Computed values

2H-AgAlO₂, Hg substitutional on Al, under +1% of biaxial strain in the (0001) plane, 25% Hg; LDA (remark: doubtful: the moment doesn't fit the electron count, so bands are partly filled on this k-mesh); net spin moment of the cell: 0.580 μB; largest spin moment on one atom: 0.211 μB
tausonite (SrTiO₃), vanadium substitutional on Ti, 25% V; optB86b-vdW+U; net spin moment of the cell: 1 μB; largest spin moment on one atom: 0.906 μB
CdZn3O4 (P3m1), N substituting for O (site 3 of 8), 1 in 24; r2SCAN+rVV10; net spin moment of the cell: 0.964 μB; largest spin moment on one atom: 0.355 μB
zinc blende MgSe, Au substitutional on Mg, 1 in 27; PBEsol; net spin moment of the cell: 0.998 μB; largest spin moment on one atom: 0.243 μB
Cd₃SeTe₂ (P3m1), Bi substitutional on Te (site 3 of 4), 1 in 12; PBE (remark: doubtful: the moment doesn't fit the electron count, so bands are partly filled on this k-mesh); net spin moment of the cell: 0.543 μB; largest spin moment on one atom: 0.094 μB
Na₂MgSe₂ (Ibam), P substitutional on Se, 1 in 12; LDA; net spin moment of the cell: 1 μB; largest spin moment on one atom: 0.624 μB
GaBAs₂ (P4̄m2), Te substitutional on B, 1 in 8; PBE+D3 (remark: doubtful: the moment doesn't fit the electron count, so bands are partly filled on this k-mesh); net spin moment of the cell: 0.757 μB; largest spin moment on one atom: 0.110 μB
ordered Cs₀.₂₅Rb₀.₇₅H (Pm3̄m), neutral Rb vacancy defect, 32-atom cell; r2SCAN (remark: doubtful: the moment doesn't fit the electron count, so bands are partly filled on this k-mesh); net spin moment of the cell: 0.733 μB; largest spin moment on one atom: 0.110 μB
MgMn₂O₄ (Fddd), Co substitutional on Mn, 1 in 8; PBEsol; net spin moment of the cell: 2 μB; largest spin moment on one atom: 3.477 μB
ScCdInO4 (R3m), neutral Cd vacancy, 28-atom cell; vdW-DF-C09; net spin moment of the cell: 2 μB; largest spin moment on one atom: 0.439 μB
bütschliite K₂CaC₂O₆, Al substitutional on C, 25% Al; r2SCAN (remark: doubtful: the moment doesn't fit the electron count, so bands are partly filled on this k-mesh); net spin moment of the cell: 0.875 μB; largest spin moment on one atom: 0.272 μB
ScInSi₂O₇ (C2), Pb substitutional on In, 1 in 4; PBEsol; net spin moment of the cell: 1 μB; largest spin moment on one atom: 0.148 μB
hexagonal La₂O₃ (P3̄m1), neutral La self-interstitial, 30-atom cell; RPBE (remark: doubtful: the moment doesn't fit the electron count, so bands are partly filled on this k-mesh); net spin moment of the cell: 0.624 μB; largest spin moment on one atom: 0.148 μB
ordered Cd₀.₂₅Mg₀.₅Zn₀.₂₅Te (Cm), In substitutional on Mg (site 2 of 2), 12.5% In; r2SCAN (remark: doubtful); net spin moment of the cell: 0.110 μB; largest spin moment on one atom: 0.026 μB
MgCd₃Zn₂O₆ (P3m1), neutral Cd vacancy defect (site 3 of 3), 36-atom cell; PBEsol (remark: doubtful: the moment doesn't fit the electron count, so bands are partly filled on this k-mesh); net spin moment of the cell: 1.36 μB; largest spin moment on one atom: 0.374 μB
orthorhombic Li₂NiO₂, neutral Li vacancy defect, 45-atom cell; AM05; net spin moment of the cell: 0.994 μB; largest spin moment on one atom: 0.098 μB
MnCr₂O₄ (F4̄3m), neutral O vacancy defect (site 1 of 2), 28-atom cell; AM05; net spin moment of the cell: 24 μB; largest spin moment on one atom: 4.466 μB
clausthalite (PbSe), neutral Pb self-interstitial, 32-atom cell; HSE06 (remark: doubtful); net spin moment of the cell: 2 μB
YGa₂N₃ (P3m1), Mn substitutional on Ga (site 2 of 2), 1 in 8; PBEsol+U; net spin moment of the cell: 4 μB; largest spin moment on one atom: 4.034 μB
KCuO (I4/mmm), neutral Cu self-interstitial, 36-atom cell; PBEsol; net spin moment of the cell: 1 μB; largest spin moment on one atom: 0.113 μB
InGa₅As₆ (Pm), Sn substitutional on As (site 3 of 6), 8.33% Sn; LDA (remark: doubtful); net spin moment of the cell: 0.002 μB; largest spin moment on one atom: 0.000 μB
ordered CdS₀.₂Te₀.₈ (Cm), neutral Cd vacancy defect (site 4 of 5), 30-atom cell; r2SCAN (remark: doubtful); net spin moment of the cell: 0.216 μB; largest spin moment on one atom: 0.046 μB
W₂MoS₆, neutral W on the S site (next to 3 W) in a sheet, 27-atom cell; LDA; net spin moment of the cell: 2 μB; largest spin moment on one atom: 0.904 μB
ordered Cd₀.₇₅Hg₀.₂₅Te (R3m), Sb substitutional on Te (site 4 of 4), 1 in 16; r2SCAN+rVV10 (remark: doubtful); net spin moment of the cell: 0.498 μB; largest spin moment on one atom: 0.077 μB
Zr2GeSiO8 (Cmm2), neutral Zr vacancy (site 2 of 2), 24-atom cell; r2SCAN; net spin moment of the cell: 4 μB; largest spin moment on one atom: 0.593 μB
SrHBr (P4/nmm), neutral Br vacancy, 24-atom cell; AM05; net spin moment of the cell: 1 μB; largest spin moment on one atom: 0.159 μB
K3P (P63/mmc), neutral K vacancy (9-fold site), 24-atom cell; SCAN (remark: doubtful); net spin moment of the cell: 1 μB
GaAlO₃ (R32), Pb substitutional on Ga, 1 in 8; mBJ; net spin moment of the cell: 1 μB; largest spin moment on one atom: 0.256 μB
KCu₂VSe₄ (Ama2), Co substitutional on Cu (site 2 of 2), 25% Co; LDA; net spin moment of the cell: 2 μB; largest spin moment on one atom: 1.545 μB
Al3InSb2As2 (Pmm2), neutral Al vacancy (site 3 of 3), 32-atom cell; PBEsol (remark: doubtful); net spin moment of the cell: 0.399 μB; largest spin moment on one atom: 0.034 μB
Al₃AsP₂ (P3m1), Te substitutional on P (site 1 of 2), 1 in 18; LDA (remark: doubtful); net spin moment of the cell: 0.000 μB; largest spin moment on one atom: 0.000 μB
ordered Ge₁.₅Si₁.₅N₄ (P6̄), neutral Si vacancy defect, 28-atom cell; rSCAN (remark: doubtful); net spin moment of the cell: 4 μB